Computed values

Formula & Space group & Case & Functional & Result \\
\hline
LaPdGa2 & Cmcm & - & r2SCAN meta-GGA & crystal density 7.490 g cm⁻³; nearest-neighbor distance averaged over all atoms 2.717 Å; cell length a 4.417 Å; length of lattice vector b 17.95 Å; cell length c 4.305 Å; mean distance d$_{avg}$ of the 5 nearest atoms from the Pd site 2.545 Å \\
KSrP & P4/nmm & - & GGA-PBEsol & electron effective mass 0.27 m0 \\
orthorhombic F$_6$IrO$_2$P & Cmmm, No. 65 & - & r2SCAN+D3(BJ) & average volume per atom 13 Å³ per atom \\
orthorhombic CoPd$_2$ & Immm, No. 71 & +2.25% biaxial strain in the (001) plane & SevenNet-0 (machine-learned potential) & average volume per atom 14 Å³ per atom \\